HSE06, on the structure from r²SCAN+U run on tapiolite Ta2FeO6 finished: electronic permittivity = 4.86
DFT-r2SCAN run on LiLuF4 [P4/nbm] finished: electronic permittivity = 2.30, lowest optical vibration at Γ = 98 cm⁻¹, highest vibration at Γ, with the longitudinal shift = 599 cm⁻¹
DFT-PBEsol run on Na2Al4O7 [P-3] finished: electronic permittivity = 3.00, lowest optical vibration at Γ = 39 cm⁻¹, highest vibration at Γ, with the longitudinal shift = 1024 cm⁻¹
DFT-r2SCAN run on InBiO3 [#161] finished: electronic permittivity = 5.33, lowest optical vibration at Γ = 79 cm⁻¹, highest vibration at Γ, with the longitudinal shift = 619 cm⁻¹, mean frequency of the polar vibrations = 127 cm⁻¹
DFT-r2SCAN run on AlSnF5 [P212121] finished: electronic permittivity = 2.56, lowest optical vibration at Γ = 31 cm⁻¹, highest vibration at Γ, with the longitudinal shift = 724 cm⁻¹
DFT-r2SCAN run on Ti4Ca5O13 [#36] finished: electronic permittivity = 5.19, lowest optical vibration at Γ = 45 cm⁻¹, highest vibration at Γ, with the longitudinal shift = 810 cm⁻¹, mean frequency of the polar vibrations = 54 cm⁻¹
DFT-r2SCAN run on Hf3Zr4TiO16 [I-4m2] finished: electronic permittivity = 5.11, lowest optical vibration = 97 cm⁻¹, highest vibration at Γ, with the longitudinal shift = 760 cm⁻¹
DFT-r2SCAN run on SrLa2Si2O8 [R-3m] finished: electronic permittivity = 3.78